DFT results

silica(001) [P4$_1$2$_1$2] on top of cubic ruthenium aluminide (110) by r²SCAN+rVV10 (remark: this method missed its lab check) -> total (electronic + ionic) out-of-plane dielectric constant of the film 3.87
hexagonal boron nitride (0001) on top of body-centered cubic molybdenum(111) by r²SCAN+rVV10 (remark: this method missed its lab check) -> total (electronic + ionic) out-of-plane dielectric constant of the film 3.25
P4/nmm LaOBr(001) on P-6m2 WN(10-10) by r²SCAN+rVV10 (remark: this method missed its lab check) -> total (electronic + ionic) out-of-plane dielectric constant of the film 11.1
tetragonal Zr$_3$GeO$_8$(101) on top of hexagonal tungsten carbide (11$\bar{2}$0) by r²SCAN+rVV10 (remark: this method missed its lab check) -> total (electronic + ionic) out-of-plane dielectric constant of the film 26.4
R-3m YOF(0001) on Fm-3m Pt(100) by r²SCAN+rVV10 (remark: this method missed its lab check) -> total (electronic + ionic) out-of-plane dielectric constant of the film 11.3
I41/amd ZrSiO4(110) on P42/mnm RuO2(100) by r²SCAN+rVV10 (remark: this method missed its lab check) -> total (electronic + ionic) out-of-plane dielectric constant of the film 12.5
hexagonal beryllium oxide (11$\bar{2}$0) on top of hexagonal titanium(10$\bar{1}$0) by r²SCAN+rVV10 (remark: this method missed its lab check) -> total (electronic + ionic) out-of-plane dielectric constant of the film 6.70
cubic calcium fluoride (110) on top of body-centered cubic niobium(110) by r²SCAN+rVV10 (remark: this method missed its lab check) -> total (electronic + ionic) out-of-plane dielectric constant of the film 6.97
hexagonal beryllium oxide (11$\bar{2}$0) on top of cubic tantalum carbide (100) by r²SCAN+rVV10 (remark: this method missed its lab check) -> total (electronic + ionic) out-of-plane dielectric constant of the film 6.69
silica(101) [P4$_1$2$_1$2] on top of monolayer tungsten disulfide by r²SCAN+rVV10 (remark: this method missed its lab check) -> total (electronic + ionic) out-of-plane dielectric constant of the film 4.14
silica(100) [I$\bar{4}$2d] on top of cubic nickel monoaluminide (110) by r²SCAN+rVV10 (remark: this method missed its lab check) -> total (electronic + ionic) out-of-plane dielectric constant of the film 3.77
cubic lanthanum aluminate (110) on top of cubic hafnium nitride (100) by r²SCAN+rVV10 (remark: carriers leaked into the film; this method missed its lab check) -> total (electronic + ionic) out-of-plane dielectric constant of the film 29.7